Simulation summary

AgFeS2 (space group P63/mmc)
functional: PBEsol+SOC
magnetic moment: 0.25 μ_B/atom

ScNaS₂O₈ (space group C2/m)
functional: MACE-MPA-0 (machine-learned potential)
bulk elastic modulus: 33 GPa

Ir₇Hg (space group Fm-3m)
functional: vdW-DF-cx
near-Fermi-level density of states (DOS, window half-width ≈ 0.2 eV): 1.023 states/eV per atom

MnFeGe (space group Pmmn)
functional: DFT-PBEsol
ΔE_f: -0.14 eV atom⁻¹

Cu₂MnSiSe₄ (space group Pmn2₁)
functional: MACE-MPA-0 (machine-learned potential)
volume: 22.2 Å³/atom

LuCu4 (space group I4/m)
functional: DFT (r2SCAN)
elastic stiffness coefficient c33: 111.7 GPa
elastic stiffness coefficient c44: 46.68 GPa
polycrystalline Poisson's ratio ν (Hill average): 0.374
longitudinal sound velocity v_l (polycrystalline): 3.906 km s⁻¹
polycrystalline transverse sound velocity: 1.749 km s⁻¹
elastic Debye temperature θ_D: 242.6 K

AuCd4 (space group I4/m)
functional: DFT-PBEsol
near-Fermi-level density of states (DOS, window half-width ≈ 0.2 eV): 0.353 states/eV per atom

ordered Mg₀.₄Zn₀.₆S₀.₂Te₀.₈ (space group R3m)
functional: optPBE-vdW
reciprocal of the direction-averaged inverse hole effective mass: 0.277 mₑ

Ge₂Bi₂S₅ (space group P-3m1), +2.4% biaxial (0001) strain at constant perpendicular cell length
functional: hybrid DFT (HSE06)
lowest photon energy hν with α ≥ 10 μm⁻¹: 1.808 eV
power reflection coefficient at 589 nm: 48.40 %
real part of the complex refractive index at 589 nm: 5.393
extinction coefficient at 589 nm: 0.970
real part of the complex refractive index at 193 nm: 0.790
extinction coefficient at 193 nm: 1.886

U₂CoPtGe (space group Pmc2₁)
functional: PET-OMat-S (machine-learned potential)
remark: without LO-TO splitting
highest optical phonon frequency at Γ: 254 cm^-1

CdSnO3 (space group R-3c), +2% biaxial strain in the (0001) plane, other dimensions held
functional: DFT (r2SCAN)
mean nearest-neighbour distance: 2.123 angstrom
min. Sn–1NN distance: 2.096 angstrom
maximum distance from Sn to its first-shell neighbors: 2.096 angstrom

KScSe₂ (space group P3m1)
functional: PBEsol+U
volume: 27.8 Å³/atom

ordered Ni₅Sn₀.₅Si₀.₅Se₂ (space group Cmmm)
functional: r2SCAN+rVV10
unit-cell parameter a: 5.122 angstrom
cell parameter along the b axis: 17.83 angstrom
lattice parameter c: 5.123 angstrom
calculated density: 7.450 g/cm^3
mean nearest-neighbour distance: 2.368 angstrom
min. Ni–1NN distance: 2.319 angstrom

BeCu₂GeSe₄ (space group I-42m)
functional: DFT (r2SCAN)
unit-cell parameter a: 5.383 angstrom
lattice parameter c: 11.22 angstrom
calculated density: 5.359 g/cm^3
mean nearest-neighbour distance: 2.320 angstrom

Mg₂NaAlTe₄ (space group I-42m)
functional: vdW-DF3-opt2
volume: 33.9 Å³/atom

Zr₆RuCd₂ (space group P-62m)
functional: SevenNet-l3i5 (machine-learned potential)
remark: without LO-TO splitting
highest optical phonon frequency at Γ: 158 cm^-1